Calculated properties

- clean TiN(100) slab, Cl atom (in Cl4Ta; bonded to Ta, and to Ti of the surface; one of 4 alike) of the adsorbed product of the step TaCl5 → TaCl4* + Cl*, surface coverage 0.86 nm⁻²: r²SCAN+rVV10 (remark: the product may have lower forms) bond length Cl-Ta 2.41 Å, bond length Cl-Ti (to the surface) 2.53 Å, height above the adsorbate-free surface's top heavy atom 2.5 Å
- a-SiO2 slab with a surface OH concentration of 4.1 per nm², reaction (O)2Si(SiCl3)Cl* + H2O → (O)2Si(SiCl3)(OH)* + HCl (co-reactant's ligand exchange; following O-H* + Si2Cl6 → O-Si(SiCl3)Cl2* + HCl and then O-H* + O-Si(SiCl3)Cl2* → (O)2Si(SiCl3)Cl* + HCl; the grafted Si is bonded to two O of the surface; SiCl3 = trichlorosilyl), slab area 1.45 nm² per cell: transition-state theory on HSE06-D3(BJ)//r²SCAN+rVV10 (remark: r2SCAN+rVV10 missed its lab check on barriers; a higher saddle may lie on the way; one patch of a glass that a learned potential made) log10 of the rate constant of crossing the barrier in s⁻¹ (from the adsorbed state, 300 °C) 4.4, log10 of the rate constant of crossing the barrier in s⁻¹ (from the adsorbed state, 400 °C) 5.3
- zinc-blende gallium monophosphide (#216), pair made of a substitutional oxygen impurity at the phosphorus site and a substitutional silicon impurity at the gallium site (O_{P}–Si_{Ga}), charge -1, spin 1/2, about C1 symmetry, nucleus: Ga with 4 P at 2.37 to 2.39 Å, 7.09 Å from the atom with the most spin: HSE (remark: this charge is never the stable one; the isotropic part lacks core polarization) principal ⁶⁹Ga hyperfine value (smallest in size) 216 MHz, principal ⁶⁹Ga hyperfine value (middle in size) 219 MHz, principal ⁶⁹Ga hyperfine value (largest in size) 238 MHz
- reaction Cu(hfac)2(g) + N2H4(g) → Cu(s) + 2 Hhfac(g) + NHNH(g), Hhfac: hexafluoroacetylacetone (enol), hfac: hexafluoroacetylacetonate: optB88-vdW//rev-vdW-DF2 (remark: this method missed its lab check, putting depositions too far uphill) electronic reaction energy 0.44 eV, reaction free energy with each gas at 1 bar (200 °C) -0.59 eV, reaction free energy with each gas at 1 bar (300 °C) -0.78 eV, reaction free energy with each gas at 1 bar (400 °C) -0.96 eV
- initially bare ZrN(100), after adsorbing 28.6 H per nm², 0.84 nm² cell: rev-vdW-DF2//r²SCAN+rVV10 (remark: a rebuilt layer, which a real surface needn't reach) work function 3.79 eV, change in work function from the unmodified surface 1.07 eV
- the gas-phase protolysis BCl3 + HBr → BBrCl2 + HCl: ωB97X-D3(BJ) B-Cl distance (reacting bond in the first reactant) 1.74 Å, B-Cl Mayer bond order (reacting bond in the first reactant) 1.33, Hirshfeld charge on the B in the first reactant 0.16 e, H-Br distance (reacting bond in the second reactant) 1.42 Å, H-Br Mayer bond order (reacting bond in the second reactant) 0.99
- Si-Si cleavage reaction between F⁻(aq) and the Si(SiH3)(OH)2-SiH3 cluster model of silicon, associative pathway, 2 additional explicit waters, etchant concentration 1 mol/L: PBE0-D3(BJ)/SMD//B3LYP-D4 (remark: this method missed its lab check) Gibbs energy of the product complex relative to the separated reactants (25 °C) -73.2 kJ/mol
- 3C-SiC (F-43m), interstitial Mn, charge +2, 5 unpaired electrons, no free-carrier scattering: PBEsol (partly with r²SCAN force constants) + T-matrix and Boltzmann transport (remark: the same calculation in r2SCAN missed its lab check on dopants that give free carriers; the defect's scattering is probably a little low; leaves out scattering by the defect's spin or reorientation; may not be converged in the phonon mesh) threshold defect concentration (lowering the lattice thermal conductivity at 300 K by 10%) 4.2e+18 cm⁻³, threshold defect concentration (lowering the lattice thermal conductivity at 300 K by 50%) 6.6e+19 cm⁻³
- an O vacancy with added S near the interface of amorphous SiO2 on amorphous InGaZnO4, 0.8 Å into the amorphous InGaZnO4 from interface 1: HISS (remark: one site in one model; a lower structure may be missing; the passivant doesn't stay bonded at the defect; includes a wider rearrangement of the stack; an unsure charge correction; its depth differs with its charge; not checked against measurements) binding energy (positive if bound) relative to a free S atom (Fermi level at the VBM of amorphous InGaZnO4) 13.73 eV, binding energy (positive if bound) relative to a free S atom (Fermi level at mid-gap of amorphous InGaZnO4) 6.62 eV
- the reaction NbBr5* → NbBr4* + Br* on Si-terminated NbSi2(10-12) precovered with 6.5 CH3 per nm², 1.53 nm² cell: RPBE//rev-vdW-DF2 (remark: the barrier may be far too high, as the path may not begin at the reactant's lowest pose; the surface itself rearranges; the layer rearranges into a higher form than its reference, and a lower one may exist; may include a further rebuilding of the surface; only an estimate, as no saddle converged; it binds differently on the clean surface) energy of the transition state less that on the clean surface, both relative to the gas 3.99 eV
- beta-gallium sesquioxide (#12), pair made of a substitutional iron impurity at the gallium site and a hydrogen interstitial (Fe_{Ga}–H_{i}), at the Ga site with 6 O neighbors (average distance 2.00 Å), spin moment 4 μB in the +2 charge state and 5 μB in the +1 charge state: DD-r²SCAN + one-dimensional multiphonon theory with HSE06 coupling (remark: the pair isn't bound at some charges; the host also self-traps holes; from an extrapolated curve; the repulsion is overstated; such values missed their lab check badly, and real capture can be far faster) direct multiphonon capture cross-section at 300 K (hole capture at charge +1) 1.7e-20 cm²
- the aqueous cleavage of the Si-O bond of Si(OH)3-OB(OH)3⁻ (a cluster model of borosilicate glass) by H2F3⁻, 3 further explicit waters, etchant at 1 mol/L, associative path: ωB97M-V/C-PCM//B3LYP-D4 (remark: this method missed its lab check; continuum solvation is poor at so high a charge) Gibbs energy barrier at 25 °C (largest rise from the reactants or any minimum reached first) 45.7 kJ/mol, log10 of the Eyring rate per bond in s⁻¹ (25 °C, 1 mol/L of etchant) 4.8
- aqueous [Mo(H3SiO4)(H2O)5]²⁺, octahedral, quartet, ligand bound by 1 O, protonated at O ×3; ligand, in any protonation state: silicate: ωB97M-V/SMD//B3LYP-D4 with no outer waters Wiberg bond order from Mo to the ligand's O 0.60, lowest Wiberg bond order from Mo to water 0.31, highest Wiberg bond order from Mo to water 0.37
- zinc-blende gallium monoarsenide (#216), pair made of a substitutional copper impurity at the gallium site and a substitutional sulfur impurity at the arsenic site (Cu_{Ga}–S_{As}), charge -1, atom: Cu with 1 S at 2.35 Å and 3 As at 2.37 Å, part of the defect: r²SCAN Bader charge of Cu (ground state) 0.27 e
- Al3Ir (#194), rearranged defect that started as C on the Al site, initial configuration on aluminum site 4f: PBEsol + defect scattering theory (remark: not checked against measurements; the lattice has imaginary phonons in one or more functionals; may not be converged with the cell's size; a host atom left its site as it relaxed; may depend on the cell's size; another form has nearly the same energy) residual resistivity in the dilute limit (averaged over directions) 101 μΩ cm per at.%
- (0001) face of wurtzite-structure ZnO after hydroxylation, carrying 5.6 OH bridges per nm², Cl atom (bonded to Cl) of intact adsorbed Cl2, surface coverage 0.92 nm⁻²: r²SCAN ΔSCF on r²SCAN+rVV10 geometries (remark: not checked against measurements; the slab has an unscreened polarization field; partly dissociated, with a bond stretched by over 18%; at best metastable, as a reacted form is lower; a bond of the surface opens) initial-state part of the Cl 2p3/2 shift (relative to Cl bonded to Cl in gaseous Cl2) -3.18 eV
- antipolar orthorhombic (Pbca) ZrO2 with In on 6.25% of the cation sites and compensating vacancies on 1.56% of the O sites, clamped to the polar phase's (001) plane at -2% biaxial strain, in its own lowest orientation, one quasi-random Zr30In2O63 cell: r²SCAN+rVV10 volume per cation site 33.80 Å³, mean in-plane stress (positive if tensile) -0.1 GPa
- BiSbTe3 (#10), arsenic interstitial (As_{i}), chemically ordered alloy, elemental reservoirs (Δμi = 0 for all species): rev-vdW-DF2 with HSE06 band edges (remark: an unsure finite-size correction; a lower state may be missing; not checked against measurements) formation energy with Fermi level in mid gap 1.61 eV, most stable charge with Fermi level in mid gap 3 e
- diamond cubic Si (Fd-3m), C on Si's site next to C on Si's site, net spin 0 μB at charge 0 and 1 μB at charge -1: HSE (remark: the spin is unsure; may be a broken-symmetry spin state; the pair isn't bound at some charges; such values missed their lab check) emission width at 0 K (electron capture at charge 0) 0.10 eV, emission width at 0 K (hole capture at charge -1) 0.13 eV
- gas-phase dissociative ionization e⁻ + Sn(MeCp)2 → Sn(MeCp)⁺ + MeCp + 2 e⁻: ωB97M-V//ωB97X-D3(BJ) (remark: not checked against measurements) thermochemical threshold energy at 0 K 7.65 eV
- gaseous ReO, name: rhenium monoxide: binary-encounter-Bethe (BEB) theory on G0W0 levels//ωB97X-D3(BJ) (remark: not checked against measurements; a ground state's spin is unsure; lacks the spin-orbit correction) total electron-impact ionization cross section at 8 eV 0.00694 Å², total electron-impact ionization cross section at 10 eV 0.443 Å², total electron-impact ionization cross section at 12 eV 1.17 Å², total electron-impact ionization cross section at 15 eV 2.32 Å², total electron-impact ionization cross section at 20 eV 4.11 Å², total electron-impact ionization cross section at 30 eV 6.15 Å²
- α-Al2O3 (R-3c), C on O's site next to F on O's site, charge 0, spin 1/2, about C1 symmetry, nucleus: Al with 4 O at 1.82 to 2.08 Å and 1 C at 1.97 Å, 1.97 Å from the atom with the most spin: PBEsol on HSE06 geometries quadrupole coupling eQVzz/h of ²⁷Al -11.2 MHz, net spin on the atom (in its Voronoi cell) 0.040 electrons
- gold (#225), copper diffusing by the vacancy mechanism, replacing gold, with a gold-site vacancy as its partner: r²SCAN Bader charge of Cu (at the transition state) 0.42 e, magnetic moment of Cu (at the transition state) 0 μB, relaxation volume (at the transition state) -8.7 Å³, shortest Cu-Au distance (at the transition state) 2.55 Å
- baddeleyite-type hafnium(IV) oxide, pair made of a substitutional scandium impurity at the hafnium site and a vacancy on the oxygen sublattice (Sc_{Hf}–V_{O}), q = 0, S = 1/2, 3-fold coordinated O site with a mean Hf–O distance of 2.08 Å, approximate C1 symmetry: DD-PBE0 on HSE06 geometries net spin on all the Hf atoms 0.52 electrons, net spin on all the O atoms 0.33 electrons, net spin on all the Sc atoms 0.15 electrons